First-principles data

With vdW-DF-C09, we obtain for the (11-20) surface of trigonal LaZrNi2Ge2 in No. 164 (8.3 Å thick film) a work function of 3.71 eV.
With r2SCAN+SOC, we obtain for the (101) surface of tetragonal La3Ti2N6 in No. 139 (7.7 Å thick film) a work function of 4.07 eV.
With DFT-r2SCAN, we obtain for the (11-20) surface of rhombohedral LaPt4CuGa2 in No. 166 (4.2 Å thick film) a work function of 4.56 eV.
Calculations on the (11-20) surface of Ru5Ni3 in P-6m2 (6.6 Å film) with DFT-r2SCAN yield a work function of 4.50 eV.
Calculations on the (001) surface of orthorhombic molybdenum hemicarbide in No. 58 (10.5 Å thick film) with HISS yield a work function of 4.60 eV. In the lab, Mo2C (phase not stated) shows a work function of 4.74 eV.
Calculations on the (100) surface of tetragonal LaCo2B2 in No. 139 (7.1 Å thick film) with DFT (LDA) yield a work function of 4.24 eV.
With DFT-PBEsol, we obtain for the (11-20) surface of NiCuAl3 in R3m (4.2 Å film) a work function of 4.50 eV.
With HSE12s, we obtain for the (100) surface of monoclinic ScZr2Au6 in No. 12 (8.6 Å thick film) a work function of 3.71 eV.